First-principles data

GGA-PBE gives tetragonal Fe9Pt2Pd (P4/mmm) (+3% biaxial strain in the (100) plane) a density of states within about 0.4 eV of the Fermi level of 1.027 states/eV per atom, a spin polarisation near the Fermi level of -57.05 %, a largest spin moment on one atom of 2.810 μB, an energy relative to the unstrained cell of 0.194 meV/atom and a mean in-plane stress, positive in tension of 0.189 GPa.
DFT-LDA gives AuGaSe2 (P3m1) (at 2 GPa) a calculated band gap of 0.00 eV.
r²SCAN gives ErS2 (P4/nmm) (remark: doubtful: it includes the strain energy of another functional's geometry) a formation energy of -1.91 eV per atom.
rev-vdW-DF2 predicts that monoclinic Sn2OH2 (C2/m) (-1.5% biaxial strain in the (010) plane) has a longest distance from Sn to its first shell of neighbours of 2.173 Å and a strain normal to the (010) plane of 0.348 %.
r²SCAN gives trigonal Zr2GeO6 (P-3m1) a mean electron effective mass of 1.35 electron masses.
MACE-MPA-0 (machine-learned potential) predicts that triclinic Li2CoTiO4 (P-1) has a volume of 9.2 Å³ per atom.
GGA-PBEsol predicts that trigonal ordered Sc0.5Al0.5N (P3m1) (-3.6% uniaxial strain along [11-20], other dimensions held) (remark: doubtful) has a mean electron effective mass of 0.78 electron masses.
PBE+D3(BJ) gives hexagonal MoReS4 (P-6m2) (at 1 GPa) a volume of 16.6 Å³ per atom.
PET-OMat-S+D3(BJ) (machine-learned potential) predicts that rhombohedral ordered AlAs0.25Sb0.75 (R3m) (+2% biaxial strain in the (0001) plane) has an energy relative to the unstrained cell of 8.113 meV/atom and a mean in-plane stress, positive in tension of 2.275 GPa.
SevenNet-0 (machine-learned potential) predicts that orthorhombic CoNi3Si2 (Pmc2_1) (+4.5% shear strain between [100] and [010]) has an energy relative to the unstrained cell of 3.536 meV/atom and a shear stress of 2.357 GPa.
PW91 gives orthorhombic HfTaNb2Si4 (Pmmm) a density of states within about 0.2 eV of the Fermi level of 0.466 states/eV per atom.
PET-OMat-S (machine-learned potential) predicts that trigonal TaNbVN3 (P3m1) (+3% uniaxial strain along [0001]) has a volume of 10.5 Å³ per atom.